Within ωB97M-V/SMD//B3LYP-D4 with 12 explicit outer waters, [Al(C6H5O7)(OH)(H2O)2]⁻ in aqueous solution (octahedral, singlet, ligand bound by 1 alcohol OH and 2 carboxyl O, protonated at coordinated alcohol O; ligand, in any protonation state: citrate) is found to have a combined IAO charge of all outer-sphere H2O molecules of -0.18 e. Within ωB97M-V/SMD//B3LYP-D4 with 12 explicit outer waters, the triply charged cation [Ru(C3H4N2)2(H2O)4]³⁺ in water (octahedral, doublet, ligand bound by 2 ring N, protonated at ring N ×2; ligand, in any protonation state: pyrazole) is found to have a combined IAO charge of all outer-sphere H2O molecules of 0.81 e.